Simulation summary

compound & space group & functional & calculated E$_{g}$ (direct) [eV] & observed \\
\hline
Ba2HfPtO6 & Fm-3m & HSE06 hybrid DFT & 3.298 & - \\
BaPtAs2O8 & C2/m & GW (G₀W₀@r2SCAN) & 3.974 & - \\
ZnLaPO & R$\bar{3}$m, no. 166 & Hartree-Fock+SOC & 7.771 & ZnLaPO (P4/nmm): band gap 1.5 eV (approximate) \\
SrGe$_{4}$O$_{9}$ & C2, no. 5 & vdW-DF3-opt1 & 3.020 & - \\
Cs2GeCl5I & I4mm & r2SCAN+D3(BJ) & 1.387 & - \\
Mg2Zn3SSe4 & R3m & HISS & 3.212 & - \\
TiSe$_{2}$Br$_{2}$ & C2/m, no. 12 & DFT-LDA & 0.688 & - \\
CsLa$_{2}$NaTe$_{4}$ & P2/m, no. 10 & HSE06 hybrid DFT & 2.215 & - \\